When Co2FeMnP2 [Pmn2_1] is calculated with r2SCAN (remark: doubtful: it includes the strain energy of another functional's geometry), the excess enthalpy over a mechanical mixture of Pnma MnCoP and Pnma FeCoP is 4.765 meV/atom. When CaHF (110) [F-43m] (film thickness 11.5 Å) is calculated with PBEsol, the surface formation energy is 0.60 J/m^2. We ran PBEsol on PtLi2H4 [I4/mmm] and found that its theoretical band gap Eg is 1.80 eV. We ran B3LYP on a substitutional Hg impurity at the B site (site 4 of 4) in B6P5N [Cm] (on 1 of 24 sublattice sites) (remark: doubtful: the moment doesn't fit the electron count, so bands are partly filled on this k-mesh) and found that its theoretical largest gap near EF is 1.676 eV, its theoretical energy gap between occupied and unoccupied states is 0.000 eV, its total spin magnetic moment of the cell is 0.750 Bohr magnetons and its maximum site-projected spin moment is 0.169 Bohr magnetons.